Computed values

Compound; Symmetry; System; Functional; Remark; Result
TiNb2Sb; P42/mmc; -; HSE; -; density of states within about 0.4 eV of the Fermi energy 0.810 states/eV per atom
InSb2AlAs4; I-4, #82; -; PBEsol+D3(BJ); -; density of states within about 0.4 eV of the Fermi energy 0.464 states/eV per atom
Nb2CSSe; P3m1, #156; substitutional silicon impurity at the carbon site, 1 in 7; TM; -; density of states within about 0.4 eV of the Fermi energy 0.296 states/eV per atom
HfTi3N4; C2/m; -; r²SCAN+D3(BJ)-ATM; -; density of states within about 0.4 eV of the Fermi energy 0.406 states/eV per atom
CrRaS2; P4/nmm, #129; substitutional selenium impurity at the sulfur site (6-fold site), 1 in 16; r²SCAN; -; "density of states within about 0.4 eV of the Fermi energy 0.176 states/eV per atom; near-E_F spin polarization 98.28 %; total spin magnetic moment of the cell 32 μ_B; maximum atom-resolved spin moment 3.679 μ_B"
TaTeSe3; Ama2, #40; -; r²SCAN; -; "density of states within about 0.4 eV of the Fermi energy 0.301 states/eV per atom; energy of mixing ΔE_mix (reference states: TaTe4 and TaSe4, both in space group P4/mcc) -3.279 meV atom⁻¹"
HfNi11P; C2/m; neutral Ni vacancy (next to 8 Ni and 2 P), 26-atom cell; HSE; -; density of states within about 0.4 eV of the Fermi energy 0.620 states/eV per atom
Ga3AlN3P; P3m1; neutral Al-on-Ga antisite (site 2 of 6), 48-atom cell; HSE; -; density of states within about 0.4 eV of the Fermi energy 0.030 states/eV per atom
AlFe3; Fm-3m, #225; substitutional titanium impurity at the aluminum site, 1 in 8; SCAN+rVV10; doubtful; "density of states within about 0.4 eV of the Fermi energy 0.733 states/eV per atom; near-E_F spin polarization -49.56 %; total spin magnetic moment of the cell 58.77 μ_B; maximum atom-resolved spin moment 2.634 μ_B"
Zn4MnZr; F-43m, #216; -; r²SCAN; -; "density of states within about 0.4 eV of the Fermi energy 0.516 states/eV per atom; near-E_F spin polarization -40.33 %; Hill shear modulus 62.65 GPa; Young's modulus (Voigt–Reuss–Hill average) 154.8 GPa; stiffness matrix element C11 177.7 GPa; stiffness matrix element C12 57.55 GPa"
Ni2YCaAs2; P-3m1, #164; -; DFT-LDA; -; density of states within about 0.4 eV of the Fermi energy 0.560 states/eV per atom
SnGeTe3; -; substitutional aluminum impurity at the germanium site in a sheet, 1 in 6; HSE; doubtful: the average over energy may be far from the value at the Fermi level itself, and can even change the other way; density of states within about 0.4 eV of the Fermi energy 0.333 states/eV per atom